[r2SCAN+rVV10] As₄In₅N (space group Imm2): density of states within about 0.4 eV of the Fermi level = 0.039 states/eV per atom
[GGA-PBEsol] Al₁₀NbW (space group P312), Cd atom occupying an Al lattice site (site 2 of 5), substitution level 1/40: density of states within about 0.4 eV of the Fermi level = 0.421 states/eV per atom
[GLLB-SC] PS₃Zn (space group P-1), nanosheet, 2 layers thick (remark: doubtful): mean electron effective mass = 0.87 electron masses
[r²SCAN] As₂In₄PSb (space group P1), neutral Cu interstitial, cell size N_atoms = 32: largest shift of a host atom = 0.144 Å